DFT results

| compound | space group | system | method | result |
|---|---|---|---|---|
| Ca2CoWO6 | P21/c | (010) surface, ending in O over O | r2SCAN+U | displacement of surface oxygen atoms away from the middle of the slab -0.09 Å |
| AlB2-type CrB$_2$(0001) surface | P6/mmm, no. 191 | a half layer of Cr termination above 2 B | DFT-r2SCAN | displacement of surface chromium atoms away from the middle of the slab -0.23 Å |
| WMn$_3$O$_6$(11$\bar{2}$0) surface | R$\bar{3}$, no. 148 | a half layer of Mn termination above 2 O | r2SCAN+U | displacement of surface manganese atoms away from the middle of the slab -0.52 Å |
| MgHf2Rh4Zn | R-3m | (0001) surface, ending in half a plane of Mg over Rh | DFT-r2SCAN | displacement of surface magnesium atoms away from the middle of the slab 0.06 Å |
| SnHgCu$_2$Te$_2$S$_2$(1 0 0) surface | C2, no. 5 | a half layer of Cu termination above Te | r2SCAN+rVV10 | displacement of surface copper atoms away from the middle of the slab -1.21 Å |
| FeMoV$_4$(1 0 0) surface | P4/mmm, no. 123 | a half layer of V$_2$Fe termination above V$_2$Mo | DFT-r2SCAN | displacement of surface vanadium atoms away from the middle of the slab -0.14 Å; displacement of surface iron atoms away from the middle of the slab -0.29 Å |
| Ge2AsTe4 | C2/m | (20-1) surface, ending in Te over Ge | r2SCAN+rVV10 | displacement of surface tellurium atoms away from the middle of the slab 0.01 Å |
| MgGa2 | P63/mmc | (10-12) surface, ending in half a plane of Mg over Ga | DFT-r2SCAN | displacement of surface magnesium atoms away from the middle of the slab 0.02 Å |
| Co$_2$LuGe$_2$(1 0 1) surface | I4/mmm, no. 139 | a half layer of Lu termination above Co | DFT-r2SCAN | displacement of surface lutetium atoms away from the middle of the slab -0.31 Å |
| Fe$_2$La$_2$Si$_2$C(2 0 $\bar{1}$) surface | C2/m, no. 12 | Si termination above Fe | DFT-r2SCAN | displacement of surface silicon atoms away from the middle of the slab -0.05 Å |
| Cu7Ag | Cmmm | (010) surface, ending in half a plane of CuAg over 2 Cu | DFT-r2SCAN | displacement of surface silver atoms away from the middle of the slab 0.03 Å; displacement of surface copper atoms away from the middle of the slab -0.25 Å |
| wurtz-stannite AgCd2GaSe4 | Pmn21 | (010) surface, ending in Se over Ag | r2SCAN+rVV10 | displacement of surface selenium atoms away from the middle of the slab 0.30 Å |
| Sc$_4$Ba$_3$O$_9$(01$\bar{1}$2) surface | R$\bar{3}$, no. 148 | a half layer of BaO termination above O | DFT-r2SCAN | displacement of surface oxygen atoms away from the middle of the slab 0.06 Å; displacement of surface barium atoms away from the middle of the slab -0.20 Å |
| B11 CuTi(1 0 0) surface | - | a half layer of CuTi termination above CuTi | DFT-r2SCAN | displacement of surface titanium atoms away from the middle of the slab -0.17 Å; displacement of surface copper atoms away from the middle of the slab -0.16 Å |
| PtIrSc$_2$(1 0 2) surface | P4/mmm, no. 123 | PtIrSc2 termination above PtIrSc2 | DFT-r2SCAN | displacement of surface scandium atoms away from the middle of the slab 0.05 Å; displacement of surface platinum atoms away from the middle of the slab -0.14 Å; displacement of surface iridium atoms away from the middle of the slab -0.24 Å |
| VSe$_4$(0 1 0) surface | C2/c, no. 15 | Se termination above 2 Se | r2SCAN+rVV10 | displacement of surface selenium atoms away from the middle of the slab 0.01 Å |
| FeRbP$_2$O$_7$(0 0 1) surface | P2$_1$/c, no. 14 | a half layer of O termination above a half layer of O and Rb | r2SCAN+U | displacement of surface oxygen atoms away from the middle of the slab 0.12 Å |
| AuK$_2$Sb(1 0 0) surface | Cmcm, no. 63 | K termination above AuSb | r2SCAN+rVV10 | displacement of surface potassium atoms away from the middle of the slab -0.08 Å |
| Rh$_3$YC(1 1 0) surface | Pm$\bar{3}$m, no. 221 | a half layer of Rh termination above YRhC | DFT-r2SCAN | displacement of surface rhodium atoms away from the middle of the slab -0.22 Å |
| CdMg$_2$Se$_3$(0 1 0) surface | Cc, no. 9 | MgCdSe$_2$ termination above Mg$_2$Se$_2$ | r2SCAN+rVV10 | displacement of surface selenium atoms away from the middle of the slab 0.16 Å; displacement of surface cadmium atoms away from the middle of the slab -0.49 Å; displacement of surface magnesium atoms away from the middle of the slab -0.44 Å |
| Ag$_4$BaTe$_3$(1 0 2) surface | P4/mmm, no. 123 | Ag termination above AgTe | r2SCAN+rVV10 | displacement of surface silver atoms away from the middle of the slab -2.37 Å |
| HfTiO4 | I41/a | (112) surface, ending in O over 2 O | DFT-r2SCAN | displacement of surface oxygen atoms away from the middle of the slab -0.52 Å |
| BeO | P42/mnm | (110) surface, ending in half a plane of Be2O2 over Be | DFT-r2SCAN | displacement of surface beryllium atoms away from the middle of the slab -0.31 Å; displacement of surface oxygen atoms away from the middle of the slab -0.12 Å |
| CuNdSi(10$\bar{1}$0) surface | P6$_3$/mmc, no. 194 | a half layer of Nd termination above CuSi | DFT-r2SCAN | displacement of surface neodymium atoms away from the middle of the slab -0.08 Å |
| Pt$_2$NiO$_6$(10$\bar{1}$0) surface | P$\bar{3}$1m, no. 162 | a half layer of NiO$_2$ termination above PtO$_2$ | DFT-r2SCAN | displacement of surface oxygen atoms away from the middle of the slab -0.13 Å; displacement of surface nickel atoms away from the middle of the slab -0.45 Å |
| Ca3Ag4Ge4 | Immm | (100) surface, ending in Ca3Ag4Ge4 over Ca3Ag4Ge4 | DFT-r2SCAN | displacement of surface silver atoms away from the middle of the slab -0.19 Å; displacement of surface germanium atoms away from the middle of the slab 0.14 Å |
| Zn$_4$Ni(1 0 1) surface | I4/m, no. 87 | Zn termination above Zn and Ni | DFT-r2SCAN | displacement of surface zinc atoms away from the middle of the slab -0.16 Å |
| Ca$_2$BaP$_2$(10$\bar{1}$1) surface | P$\bar{3}$m1, no. 164 | Ca termination above P | r2SCAN+rVV10 | displacement of surface calcium atoms away from the middle of the slab -0.13 Å |
| GaFeMn(1 0 0) surface | Pnma, no. 62 | Mn termination above Fe | DFT-r2SCAN | displacement of surface manganese atoms away from the middle of the slab -0.06 Å |
| Ga$_2$Ni$_2$ScLa(10$\bar{1}$1) surface | P$\bar{3}$m1, no. 164 | a half layer of Sc termination above Ni | DFT-r2SCAN | displacement of surface scandium atoms away from the middle of the slab -0.03 Å |
| MgP$_4$(0 0 1) surface | P2$_1$/c, no. 14 | a half layer of Mg termination above P | DFT-r2SCAN | displacement of surface magnesium atoms away from the middle of the slab -0.83 Å |
| Ba$_6$Te$_2$Se$_3$S(5 1 2) surface | C2/m, no. 12 | Ba$_2$TeSe (out of Ba$_6$Te$_2$Se$_3$S) termination above Ba$_4$TeSe$_2$S (out of Ba$_6$Te$_2$Se$_3$S) and Ba$_6$Te$_2$Se$_3$S | r2SCAN+rVV10 | displacement of surface barium atoms away from the middle of the slab -0.22 Å; displacement of surface tellurium atoms away from the middle of the slab 0.04 Å; displacement of surface selenium atoms away from the middle of the slab -0.22 Å |